Crystal, Symmetry, Case, Functional, Remark, Result
Ru3RhAl4, P4/mmm, "(110) surface, 8.4 Å film", HSE06, -, work function 4.80 eV
Y2Ir3Ga, "R-3m, #166", "neutral Ga_Ir, supercell size: 24 atoms", r²SCAN+D3(BJ)-ATM, "doubtful: the average over energy may be far from the value at the Fermi level itself, and can even change the other way", density of states within about 0.4 eV of the Fermi level 0.523 states/eV per atom